DFT results

With HISS, we obtain for O vacancy near the amorphous HfO2/amorphous In3GaZn2O8 interface (d_int = 0.5 Å (in a-In3GaZn2O8, from interface #1)) (remark: one site in one model; a metastable level in HSE06; the glass itself may hold the carrier; a lower structure may be missing; the same calculation in HSE06 missed its lab check) a (+2/+1) charge transition level above the a-In3GaZn2O8 VBM of 2.98 eV.
With r²SCAN, we obtain for an O vacancy with added 2 H near the interface of amorphous Al2O3 on amorphous In3GaZn2O8 (5.2 Å into the amorphous Al2O3 from interface 1) (remark: one site in one model; one charge is only metastable; the same calculation in HSE06 missed its lab check) a (+2/+1) charge transition level above the a-In3GaZn2O8 VBM of 4.32 eV and a (+2/0) charge transition level above the a-In3GaZn2O8 VBM of 2.50 eV.